Calculated properties

Task: estimate the rev-vdW-DF2//r²SCAN+rVV10 result for the reaction Ru(tmm)(CO)3 → C7H5O3Ru* + H* (by C-H scission; Ru(tmm)(CO)3 = tricarbonyl(trimethylenemethane)ruthenium) at a full inhibitor layer of butylphosphonic acid (bound by BuPO3H2 → PC4H10O3* + ½ H2; 5.9 per nm²) on bare Mo(110) (1.54 nm² cell) (remark: not checked against measurements; from a constrained structure, not a true saddle).
Answer: transition-state energy (relative to the separated reactants) 10.16 eV, activation barrier (from the adsorbed state) 10.43 eV and shift of the transition-state energy by the inhibitor (inhibited less uninhibited surface, each at its best site) 14.77 eV